1. hexagonal C₂TaTi (space group P6₃/mmc, no. 194): r²SCAN net magnetic moment 0.00 μB/atom
2. trigonal AsAu₃S₃ (space group P3̄m1, no. 164): r2SCAN+rVV10 net magnetic moment 0.00 μB/atom
3. CuGa (space group P-6m2): r2SCAN+rVV10 net magnetic moment 0.00 μB/atom
4. trigonal Sb₄SeTe₂ (space group P3̄m1, no. 164): r2SCAN+rVV10 net magnetic moment 0.00 μB/atom
5. trigonal FHf₄In₂N₈Na₃ (space group P3̄m1, no. 164): HSE net magnetic moment 0.00 μB/atom
6. cubic Laves phase LaOs₂: r²SCAN net magnetic moment 0.00 μB/atom
7. rhombohedral NSTa (space group R3̄m, no. 166): HSE net magnetic moment 0.00 μB/atom
8. Ni9O14 (space group R3): r2SCAN+U (remark: the magnetic order is undecided) net magnetic moment 0.35 μB/atom
9. NpB12 (space group Fm-3m): r²SCAN net magnetic moment 0.28 μB/atom
10. monoclinic O₃PbSe (space group P2₁/m, no. 11): r2SCAN+rVV10 net magnetic moment 0.00 μB/atom
11. PaCuC2 (space group P4/nmm): r²SCAN net magnetic moment 0.00 μB/atom
12. NaSiB6 (space group Cmce): r²SCAN net magnetic moment 0.00 μB/atom
13. monoclinic BiGaGe₃Hf₄O₂₀Sr₃ (space group C2, no. 5): r²SCAN net magnetic moment 0.00 μB/atom
14. hexagonal BiN (space group P6₃mc, no. 186): r²SCAN net magnetic moment 0.00 μB/atom
15. ThMn3NiP12 (space group R-3): r²SCAN (remark: the magnetic order is undecided) net magnetic moment 0.06 μB/atom
16. orthorhombic PbPtSe₃ (space group Cmcm, no. 63): r2SCAN+rVV10 net magnetic moment 0.00 μB/atom
17. trigonal CS₂Ta₂ (space group P3m1, no. 156): HSE06+D3 net magnetic moment 0.00 μB/atom
18. monoclinic Hf₂In₈O₁₅ (space group C2/c, no. 15): r²SCAN net magnetic moment 0.00 μB/atom
19. Y2ON (space group I41/amd): r²SCAN net magnetic moment 0.00 μB/atom
20. monoclinic AsO₃Y (space group C2/c, no. 15): r2SCAN+rVV10 net magnetic moment 0.00 μB/atom
21. trigonal As₄CaGa₄La₂O₂ (space group P3̄m1, no. 164): HSE net magnetic moment 0.00 μB/atom
22. BeSiP2 (space group P-4m2): r²SCAN net magnetic moment 0.00 μB/atom
23. monoclinic SSe₂ (space group P2/c, no. 13): r2SCAN+rVV10 net magnetic moment 0.00 μB/atom
24. orthorhombic AgPt₂Sn₃Th₂Tm (space group Amm2, no. 38): r2SCAN+rVV10 (remark: 4f moments left out) net magnetic moment 0.00 μB/atom